DFT results

Formula & Symmetry & Functional & Formation energy per atom [eV/atom] \\
\hline
BaMn5O6 & C2 & r2SCAN+U & -2.06 \\
NaCu$_{2}$W$_{2}$Cl$_{9}$ & P-6 & r2SCAN meta-GGA & -0.99 \\
LiIrPbH$_{6}$ & F-43m & r2SCAN meta-GGA & -0.19 \\
V$_{5}$Co$_{2}$Ir & P-4m2 & r2SCAN meta-GGA & -0.27 \\